Simulation summary

SiC [P6₃mc], N interstitial at the C-core 30° basal Shockley partial dislocation, 4H polytype, Burgers vector 1/3⟨1-100⟩, line along ⟨11-20⟩, glide plane (0001), core structure: glide set, with its core atoms paired along the line, one defect per 12.3 Å of line by dielectric-dependent r2SCAN hybrid on r2SCAN geometries (remark: the same calculation in r2SCAN missed its lab check in Si; the core shifts or is rebuilt, so it depends on the defects' spacing) -> Eb to the dislocation (Eb > 0 attractive), EF at midgap, q_core = +1, q_bulk = 0 3.27 eV